| crystal | symmetry | case | functional | remark | result |
|---|---|---|---|---|---|
| MnIr3 | P63/mmc | - | DFT-r2SCAN | - | shear modulus G 132 GPa; modulus of elasticity 342 GPa |
| B2 YRh | Pm-3m | (221) surface | DFT-r2SCAN | - | work function φ 3.11 eV |
| PbYO | #129 | - | DFT-r2SCAN | - | bulk modulus B_0 73 GPa |
| MnNi6Zn | #225 | - | DFT-r2SCAN | - | enthalpy of formation -0.14 eV/atom |
| Co2SnAs | #14 | - | r²SCAN+rVV10 | the magnetic order is undecided | highest magnetic moment on any atom 0.43 Bohr magnetons; saturation magnetisation μ_0M_s 0.00 T; spin polarization ratio at the Fermi energy (absolute value) 0.00 %; lowest energy among non-FM spin configurations, referenced to FM -2 meV per magnetic atom |
| Mn2Co3Al | #65 | (131) surface plane | RPBE | - | surface energy σ 2.15 J m⁻² |
| Sr2NiGe3 | #69 | - | DFT-PBEsol | - | volume 23.0 Å3/atom |
| KAlTe2 | #15 | - | r²SCAN+rVV10 | - | bulk modulus B_0 23 GPa |
| Mg5CdS6 | #12 | - | DFT-r2SCAN | - | bulk modulus B_0 80 GPa |
| La5Al2 | #15 | (110) surface plane | DFT-r2SCAN | - | work function φ 2.91 eV |
| SrNiTeO6 | #149 | - | r²SCAN+U | - | surface oxygen vacancy formation energy -0.26 eV |
| Ca4Al2Si2O11 | #5 | - | DFT-HSE06 | - | theoretical min. direct gap 6.59 eV |
| Sc8In7IrF48 | #148 | - | DFT-r2SCAN | - | shear modulus G 23 GPa; modulus of elasticity 44 GPa |
| K2HoWO4(PO4) | #73 | - | DFT-HSE06 | 4f levels left out | theoretical E_gap 6.20 eV |
| V3Cr2 | #139 | (105) surface plane | DFT-r2SCAN | - | surface energy σ 2.75 J m⁻² |
| Ag2HgSiTeSe3 | #1 | - | DD-r²SCANH with spin-orbit coupling | - | offset of the lowest direct gap above the band gap computed with DD-r²SCANH 0.00 eV |
| Bi2OS2 | #129 | point defect Zn_i | the study of a defect (r²SCAN+rVV10, against HSE06's band edges) | - | defect formation enthalpy at mid-gap E_F under the growth conditions most favourable to the defect 0.68 eV; midgap interstitial formation energy E_form relative to the elemental phase -0.50 eV |
| Sr2B2O5 | #14 | (100) surface plane | DFT-r2SCAN | - | surface energy σ 0.64 J m⁻² |
| NiWO4 | #13 | (010) surface plane | r²SCAN+U+rVV10 | - | valence band maximum below the vacuum level 6.93 eV |
| ScTiSb | #129 | (001) surface plane | r²SCAN+rVV10 | - | surface energy σ 1.11 J m⁻² |
| ZrNiIr | #74 | - | DFT-r2SCAN | - | D_calc 12.43 g/cc; energy above the convex hull of competing phases 40 meV per atom; E_coh 6.47 eV/atom; density of states at the Fermi energy 1.05 per eV per atom |
| KNiSbO4 | #8 | - | r²SCAN+U | - | D_calc 4.66 g/cc; energy above the convex hull of competing phases 38 meV per atom |
| α-MnMoO4-type CrVO4 | - | - | r²SCAN+U | - | enthalpy of formation -2.35 eV/atom |
| Na32Mn7NbO32 | #1 | - | r²SCAN+U | - | D_calc 2.95 g/cc; energy above the convex hull of competing phases 35 meV per atom |
| Cu8Os(BC2N2)(BC4N4)7(CN)N | P1 | - | DFT-r2SCAN | - | volume 15.7 Å3/atom |
| BaIr2O6 | #146 | (02-21) surface plane | DFT-r2SCAN | - | surface energy σ 0.92 J m⁻² |
| Sc3Se2S | Immm | - | r²SCAN+rVV10 | - | bulk modulus B_0 93 GPa |
| V4SiC2 | #63 | point defect B_i | DFT-r2SCAN | - | binding energy E_b of one inserted B atom -1.77 eV; volume change on inserting one B atom 6.6 Å3; change in total magnetic moment of the cell on adding one B atom 0.00 Bohr magnetons |
| FeNiCuGe2 | #156 | - | DFT-r2SCAN | - | volume 13.6 Å3/atom |
| LiCuIn2Se4 | #82 | - | HSE06+D3 | - | enthalpy of formation -0.77 eV/atom |
| Cd3O2S | Cc | - | DFT-r2SCAN | no self-trapped carrier was found | electron self-trapping energy 0.00 eV; energy gain from electron self-localization on a metal or metalloid atom 0.00 eV |
| Ba24W7SeO48 | #225 | - | DFT-HSE06 | - | net magnetic moment μ 0.00 Bohr magnetons per atom |